Calculations on an isolated pair of neutral O and Ca atoms (lowest electronic state found, spin-unrestricted) with scalar-relativistic ωB97M-V (remark: unlike r2SCAN's) yield a net number of unpaired spins (0.4 Å apart) of 2 and a net number of unpaired spins (0.45 Å apart) of 2.
With ωB97M-V//r2SCAN+rVV10, we obtain for atomic N adsorbed on hydroxylated monoclinic HfO2(-111), with 2.3 terminal OH, 2.3 bridging OH and 2.3 H2O per nm² (coverage 0.76 per nm², reacted: NOH2 (with H2O from the surface, on Hf)) (remark: not checked against measurements; other products may be lower) a reactive adsorption energy from the gas (negative if exothermic) of -1.83 eV.
With r2SCAN molecular dynamics, we obtain for one impact of a neutral 25 eV Ar atom on rearranged a-Si3N4 slab with NH2 and NH species (incident along the normal, on a line that passes 1.12 Å from N 4.2 Å below the top and 0.41 Å from Si 5.2 Å below the top, slab at 0 K) (remark: not checked against measurements; one trajectory, not a mean; a learned potential made the glass) an exit angle of the reflected Ar (from the normal) of 15 degrees and a scattering angle of the reflected Ar (from its incident direction) of 165 degrees.
With HSE06 on r2SCAN geometries, we obtain for an O atom (bonded to 2 In and 2 Zn; 2.66 Å from the defect) at interstitial H (charge +1; as a hydroxyl; nearest metals Zn at 2.3 Å, In at 2.5 Å, Zn at 2.7 Å, Zn at 2.7 Å and Zn at 2.8 Å) in a-InZnO (In:Zn = 1:3) (remark: such values missed their lab check; a learned potential made the glass; includes a lasting rearrangement of the glass) a quadrupole coupling C_Q of ¹⁷O of 1.89 MHz.
Calculations on CH3CHCH adsorbed on Si-terminated t-WSi2(112) with rev-vdW-DF2 yield a shortest bond from adsorbate C to surface Si of 1.86 Å, a C-H bond length within the adsorbate of 1.10 Å and a longest C-C bond length within the adsorbate of 1.49 Å.
Calculations on the Ruddlesden-Popper phase Sr5Ti4O13 ((001) film at +1% biaxial strain, space group Cmc21, the ideal Ruddlesden-Popper cell's axes a ≤ b, single domain at 0 K and fixed strain) with r2SCAN+rVV10 with PBEsol's Born charges and ε∞ (remark: this method missed its lab check; functionals disagree on how polar it is; the cell is polar, so this may be a frozen ferroelectric's response; its symmetry isn't settled) yield a mean static permittivity of 169, a static permittivity normal to the film of 41.1, a static permittivity along a of 233, a static permittivity along b of 233 and a static permittivity along c of 41.1.
Calculations on the aqueous half-reaction [Mn(HO2)(H2O)5]²⁺ + e⁻ ⇌ [Mn(HO2)(H2O)5]⁺ (ligand, in any protonation state: peroxide) with r2SCAN-D4/SMD//B3LYP-D4 with 12 explicit outer waters (remark: the method's mean absolute error on like measurements is 0.30 V; spin-contaminated) yield a standard reduction potential vs SHE of 0.32 V.
Calculations on Cu(111) with subsurface interstitial H (hydrogen overlayer of 9.9 atoms/nm² (5 per cell), most loosely bound atom at its most stable interstitial site 2.15–4.3 Å deep, others left adsorbed) with rev-vdW-DF2 (remark: this method missed its lab check on pure metals) yield an energy relative to H on the surface of 0.61 eV.
Calculations on an extra K atom in hydrogenated amorphous carbon (a-C:H) with 36% H (charge +1, mean over cells) with PBEsol on r2SCAN geometries (remark: not checked against measurements; the glass is a bond-switching model; a lower path may be missing) yield a barrier to migrate 10 Å from its lowest site of 1.31 eV.
With rev-vdW-DF2//r2SCAN+rVV10, we obtain for the reaction Zn* + 2 F* + CO(g) → Zn vacancy + ZnF2(CO)(g) at a top Zn atom (originally bonded to 5 F) on (110) ZnF2 (A = 1.65 nm² per surface cell) (remark: not checked against measurements) an overall reaction energy per atom removed of 2.91 eV.
With ωB97M-V/C-PCM//B3LYP-D4, we obtain for the Si–N bond-breaking reaction between HF2⁻ and a cluster mimicking silicon nitride (Si(NH2)3-NHSi(OH)3) under aqueous conditions (extra explicit waters: 3, etchant: 1 M, mechanism: associative) (remark: this method missed its lab check; the change with temperature is unreliable; probably overstates the barrier, as another protonated group would leave first; ωB97M-V's Si-N barriers are far below those from measured etch rates) a log10 of the Eyring rate per bond in s⁻¹ (80 °C, 1 mol/L of etchant) of 5.1.
Calculations on an In atom (neighbours O at 2.07, 2.10, 2.20, 2.22 and 2.23 Å; H at 2.11 Å; nearest metal Zn at 2.96 Å; 2.07 Å from the defect) at an O vacancy holding two H (charge +1; as two H on metals; the missing O was bonded to 3 In; nearest metals In at 2.1 Å, In at 2.1 Å, In at 2.2 Å, Zn at 3.3 Å and Zn at 3.4 Å) in a-InZnO (In:Zn = 5:1) with LAK on r2SCAN geometries (remark: a learned potential made the glass; the structure isn't a minimum in HSE06; the isotropic part lacks core polarization; this form is never the stable one in HSE06) yield an isotropic ¹¹⁵In hyperfine coupling of -48.2 MHz, a principal ¹¹⁵In hyperfine value (smallest in size) of -45.6 MHz, a principal ¹¹⁵In hyperfine value (middle in size) of -47.6 MHz and a principal ¹¹⁵In hyperfine value (largest in size) of -51.4 MHz.
Calculations on polar o-Hf0.5Zr0.5O2 with 6.25% of the cations replaced by Ga and 1.56% of the O sites left vacant as compensation (ε_biax = +2%, (001) film, one Hf15Zr15Ga2O63 SQS, monodomain, axes: 1 long, 3 along P (P = 0 in fluorite)) with DFT (LDA) (remark: not checked against measurements) yield a piezoelectric constant e33 of -1.86 C/m², a piezoelectric constant e31 of -2.06 C/m², a piezoelectric constant e32 of -1.63 C/m², a piezoelectric constant e15 of -0.43 C/m² and a piezoelectric constant e24 of 0.80 C/m².
With ωB97X-D3(BJ), we obtain for gaseous CoF2Cl⁻ (quartet, anion of: chlorodifluorocobalt) a Co-F distance (center to ligand) of 1.838 Å, a Co-Cl distance of 2.247 Å, a Cl-Co-F angle of 119 degrees and a F-Co-F angle of 122 degrees.
Calculations on an In monomer on bare InP(110) with DFT (PBEsol) (remark: the same calculation in r2SCAN+rVV10 missed its lab check on barriers) yield a hopping diffusion barrier in the easiest direction of 0.248 eV and a hopping diffusion barrier in the second easiest direction of 0.566 eV.
With ωB97M-V//ωB97X-D3(BJ), we obtain for the gas-phase dissociative ionization e⁻ + Al(OSiH3) → Al + SiH3O⁺ (rearranged) + 2 e⁻ (remark: not checked against measurements) a thermochemical threshold energy at 0 K of 12.10 eV.
With B2GP-PLYP-D3(BJ)//ωB97X-D3(BJ), we obtain for the gas-phase dissociative ionization e⁻ + MoCl2(NCMe) → MoCl2⁺ + MeCN + 2 e⁻ (NCMe: acetonitrile) (remark: not checked against measurements) a thermochemical threshold energy at 0 K of 10.42 eV.
Calculations on the etch step (*CH2)SiF2(CH3) + HF(g) + NH3(g) → *CH3 + NH3(g) + SiF3(CH3)(g) (HF breaking the last Si-C back bond, with NH3 as the proton's relay) on hydroxylated (101) face of α-cristobalite (SiO2) bearing 4.9 Q³ silanols per nm² (1.63 nm² slab model) with r2SCAN+rVV10 (remark: the saddle covers only a later part of the step; charges from the smooth valence density) yield a Bader charge of the reacting C atom at the transition state of -1.18 e, a Bader charge of the reacting Si atom at the transition state of 3.07 e, a Bader charge of the reacting F atom at the transition state of -0.87 e and a Bader charge of the reacting N atom at the transition state of -1.31 e.
Calculations on substitutional Sn on the S site in freestanding 2H-MoS2 monolayer with dielectric-dependent range-separated hybrid r2SCAN (remark: such values missed their lab check) yield a transition level above valence band (+2/+1) of -0.19 eV, a transition level below conduction band (+2/+1) of 2.95 eV, a transition level relative to the vacuum level (+2/+1) of -6.85 eV, a transition level above valence band (+1/0) of 0.68 eV, a transition level below conduction band (+1/0) of 2.07 eV and a transition level relative to the vacuum level (+1/0) of -5.98 eV.
With r2SCAN+rVV10//rev-vdW-DF2, we obtain for the elementary step Rh(CH3C(O)CHC(CH2)O)(CO)2* → Rh(CO)2* + CH3C(O)CHC(CH2)O* over the Rh(111) slab (remark: this method puts whole depositions too far uphill; the slab's lower magnetic state isn't used) a reaction energy (each species adsorbed separately) of 0.27 eV.
Calculations on NMe3 adsorbed on bare NiSi(010), in the setting Pnma, whose b is the shortest axis (coverage 0.89 per nm², intact) with r2SCAN+rVV10 (remark: the thin slab distorts) yield a deformation energy of the surface of 0.12 eV, a deformation energy of the adsorbate of 0.07 eV, an interaction energy of the deformed adsorbate and surface of -1.69 eV and a nonlocal dispersion term of the adsorption energy of -0.43 eV.
Calculations on gaseous BBr3(thf) (thf: tetrahydrofuran) with PBE0-D3(BJ) yield a shortest B-Br distance (centre to ligand) of 1.983 Å, a longest B-Br distance (centre to ligand) of 2.009 Å, a B-O distance (centre to ligand) of 1.554 Å, an intrinsic atomic orbital charge on the central B of 0.04 e and a Bader charge on the central B of 1.69 e.
With hybrid DFT (HSE06), we obtain for a Nb-on-W substitution in 2H-WS2 (remark: may be too deep; less sure for a partly filled d or f shell; this method missed its lab check) a transition level above valence band (0/-1) of 0.12 eV and a transition level below conduction band (0/-1) of 1.47 eV.
Calculations on the reaction Mo(CH2CHCH2)Cp(CO)2(g) + 16/3 O3(g) → Mo(s) + 8 CO2(g) + 2 CO(g) + 5 H2(g) with CCSD(T) with measured sublimation enthalpies yield a reaction enthalpy at 298 K of -41.57 eV.